An ordered monolayer of the amine C12H27N (R-NH2 → RNH2*, R = dodecyl) on bare W(110) (4.72 molecules per nm², 1 per cell) was studied in optB88-vdW on rev-vdW-DF2 geometries (remark: this kind of calculation missed its lab check; such changes were mostly too negative; noisy by about 0.05 eV), where its work-function modification Δϕ due to the coating equals -2.96 eV.
Within r2SCAN+rVV10 on rev-vdW-DF2 geometries, an ordered monolayer of the alkene C14H12 (Si-H* + R-CH=CH2 → Si-CH2CH2R*, R = biphenyl-4-yl) on Si(111), with one H on each top Si atom (3.13 molecules per nm², 2 per cell) (remark: this kind of calculation missed its lab check; such changes were mostly too negative) is found to have a coating-induced work function change Δφ from the vacuum level shift under flat-band conditions of -0.35 eV.
An ordered monolayer of the thiol C10H5F17S (R-SH → RS* + ½ H2, R = 1H,1H,2H,2H-perfluorodecyl) on clean Ru(0001) (molecules packed at 2.65 per nm², 1 to a cell) was studied in r2SCAN+rVV10 on rev-vdW-DF2 geometries (remark: this kind of calculation missed its lab check; such changes were mostly too negative), where its work-function modification Δϕ due to the coating equals -1.02 eV.
Within BEEF-vdW on rev-vdW-DF2 geometries, an ordered monolayer of the sulfonic acid C12H26O3S (R-SO3H → RSO3* + ½ H2, R = dodecyl) on bare (100) surface of TiN (molecules packed at 3.74 per nm², 1 to a cell) (remark: this kind of calculation missed its lab check; such changes were mostly too negative) is found to have a work-function modification Δϕ due to the coating of 1.23 eV.
An ordered monolayer of the thiol C7H8S (R-SH → RS* + H*, R = benzyl, H* on a surface anion) on bare (-111)-oriented monoclinic HfO2 surface (molecules packed at 4.58 per nm², 2 to a cell) was studied in BEEF-vdW on rev-vdW-DF2 geometries (remark: this kind of calculation missed its lab check; such changes were mostly too negative; protons moved, so the layer isn't quite the equation's product), where its coating-induced work function change Δφ from the vacuum level shift under flat-band conditions equals -0.75 eV.
An ordered monolayer of the thiol C4H10S (R-SH → RS* + H*, R = butyl, H* on a surface anion) on clean TiO2 anatase (101) (molecules packed at 2.58 per nm², 1 to a cell) was studied in rev-vdW-DF2 (remark: this kind of calculation missed its lab check; such changes were mostly too negative; protons moved, so the layer isn't quite the equation's product), where its coating-induced work function change Δφ from the vacuum level shift under flat-band conditions equals -1.33 eV.
An ordered monolayer of the carboxylic acid C12H24O2 (R-COOH → RCOO* + H*, R = undecyl, H* on a surface anion) on bare (111) surface of Cu2O (molecules packed at 3.23 per nm², 1 to a cell) was studied in r2SCAN+rVV10 on rev-vdW-DF2 geometries (remark: this kind of calculation missed its lab check; such changes were mostly too negative; a non-stoichiometric surface may be more stable; protons moved, so the layer isn't quite the equation's product; includes a rearrangement of the surface), where its coating-induced work function change Δφ from the vacuum level shift under flat-band conditions equals -1.41 eV.
An ordered monolayer of the sulfonic acid C18H38O3S (R-SO3H → RSO3* + ½ H2, R = octadecyl) on clean Cu(100) (molecules packed at 5.26 per nm², 2 to a cell) was studied in optB88-vdW on rev-vdW-DF2 geometries (remark: this kind of calculation missed its lab check; such changes were mostly too negative; noisy by about 0.05 eV), where its work-function modification Δϕ due to the coating equals -0.59 eV.
An ordered monolayer of the phosphonic acid C8H19O3P (R-PO(OH)2 → RPO3H* + ½ H2, R = octyl) on clean Ir(111) (molecules packed at 4.49 per nm², 2 to a cell) was studied in BEEF-vdW on rev-vdW-DF2 geometries (remark: this kind of calculation missed its lab check; such changes were mostly too negative), where its work-function modification Δϕ due to the coating equals -2.24 eV.
Within optB88-vdW on rev-vdW-DF2 geometries, an ordered monolayer of the carboxylic acid C11H5F17O2 (R-COOH → RCOO* + H*, R = 1H,1H,2H,2H-perfluorodecyl, H* on a surface anion) on bare monoclinic ZrO2(-111) (2.25 molecules per nm², 1 per cell) (remark: this kind of calculation missed its lab check; such changes were mostly too negative) is found to have a coating-induced work function change Δφ from the vacuum level shift under flat-band conditions of 0.12 eV.
Within BEEF-vdW on rev-vdW-DF2 geometries, an ordered monolayer of the carboxylic acid C12H24O2 (R-COOH → RCOO* + H*, R = undecyl, H* on a surface anion) on bare α-Al2O3(0001) slab (molecules packed at 5.11 per nm², 1 to a cell) (remark: this kind of calculation missed its lab check; such changes were mostly too negative) is found to have a coating-induced work function change Δφ from the vacuum level shift under flat-band conditions of -0.26 eV.
Within r2SCAN+rVV10 on rev-vdW-DF2 geometries, an ordered monolayer of the carboxylic acid C9H18O2 (R-COOH → RCOO* + ½ H2, R = octyl) on clean Co(0001) (molecules packed at 5.44 per nm², 2 to a cell) (remark: this kind of calculation missed its lab check; such changes were mostly too negative) is found to have a work-function modification Δϕ due to the coating of -1.63 eV.
An ordered monolayer of the phosphonic acid C11H25O3P (R-PO(OH)2 → RPO3H* + H*, R = undecyl, H* on a surface anion) on bare (001)-oriented monoclinic WO3 surface (molecules packed at 1.84 per nm², 1 to a cell) was studied in optB88-vdW on rev-vdW-DF2 geometries (remark: this kind of calculation missed its lab check; such changes were mostly too negative; protons moved, so the layer isn't quite the equation's product), where its coating-induced work function change Δφ from the vacuum level shift under flat-band conditions equals -1.24 eV.
An ordered monolayer of the thiol C8H18S (R-SH → RS* + ½ H2, R = octyl) on clean Ta(110) (molecules packed at 4.35 per nm², 1 to a cell) was studied in r2SCAN+rVV10 on rev-vdW-DF2 geometries (remark: this kind of calculation missed its lab check; such changes were mostly too negative), where its work-function modification Δϕ due to the coating equals -2.59 eV.
Within r2SCAN+rVV10 on rev-vdW-DF2 geometries, an ordered monolayer of the carboxylic acid C5H10O2 (R-COOH → RCOO* + ½ H2, R = butyl) on clean Ag(111) (molecules packed at 3.97 per nm², 2 to a cell) (remark: this kind of calculation missed its lab check; such changes were mostly too negative) is found to have a work-function modification Δϕ due to the coating of -0.18 eV.
Within optB88-vdW on rev-vdW-DF2 geometries, an ordered monolayer of the carboxylic acid C5H10O2 (R-COOH → RCOO* + ½ H2, R = butyl) on bare Au(111) (5.49 molecules per nm², 2 per cell) (remark: this kind of calculation missed its lab check; such changes were mostly too negative; noisy by about 0.05 eV; without the herringbone reconstruction) is found to have a work-function modification Δϕ due to the coating of -0.97 eV.
Within optB88-vdW on rev-vdW-DF2 geometries, an ordered monolayer of the silanetriol C6H8O3Si (O-H* + R-Si(OH)3 → O-Si(OH)2R* + H2O, R = phenyl) on β-Si3N4(0001) with 6.0 OH and 6.0 NH per nm² (4 molecules per nm², 2 per cell) (remark: this kind of calculation missed its lab check; such changes were mostly too negative; the silanes aren't cross-linked) is found to have a coating-induced work function change Δφ from the vacuum level shift under flat-band conditions of -2.53 eV.
Within r2SCAN+rVV10 on rev-vdW-DF2 geometries, an ordered monolayer of the aminosilane C14H16F17NSi (O-H* + R-SiMe2(NMe2) → O-SiMe2R* + HNMe2, R = 1H,1H,2H,2H-perfluorodecyl) on (101) face of α-cristobalite (SiO2) bearing 4.9 single silanol groups per square nanometre (molecules packed at 2.45 per nm², 2 to a cell) (remark: this kind of calculation missed its lab check; such changes were mostly too negative) is found to have a coating-induced work function change Δφ from the vacuum level shift under flat-band conditions of -0.06 eV.
An ordered monolayer of the carboxylic acid C11H5F17O2 (R-COOH → RCOO* + ½ H2, R = 1H,1H,2H,2H-perfluorodecyl) on bare Mo(110) (3.58 molecules per nm², 1 per cell) was studied in rev-vdW-DF2 (remark: this kind of calculation missed its lab check; such changes were mostly too negative; a carboxylate has bent over, and binds through its carbon too), where its work-function modification Δϕ due to the coating equals 0.74 eV.
Within optB88-vdW on rev-vdW-DF2 geometries, an ordered monolayer of the alkene C13H26 (Ge-H* + R-CH=CH2 → Ge-CH2CH2R*, R = undecyl) on Ge(100)-(2×1), with one H on each dimer atom (3.13 molecules per nm², 1 per cell) (remark: this kind of calculation missed its lab check; such changes were mostly too negative) is found to have a coating-induced work function change Δφ from the vacuum level shift under flat-band conditions of -0.60 eV.
An ordered monolayer of the thiol C4H10S (R-SH → RS* + ½ H2, R = butyl) on bare Ni(111) (3.85 molecules per nm², 1 per cell) was studied in BEEF-vdW on rev-vdW-DF2 geometries (remark: this kind of calculation missed its lab check; such changes were mostly too negative), where its work-function modification Δϕ due to the coating equals -1.74 eV.
An ordered monolayer of the thiol C12H26S (R-SH → RS* + H*, R = dodecyl, H* on a surface anion) on bare rutile SnO2(110) (molecules packed at 4.66 per nm², 2 to a cell) was studied in r2SCAN+rVV10 on rev-vdW-DF2 geometries (remark: this kind of calculation missed its lab check; sensitive to the slab's thickness; such changes were mostly too negative; the slab's gap closes, so charge may pass between its sides), where its coating-induced work function change Δφ from the vacuum level shift under flat-band conditions equals -2.34 eV.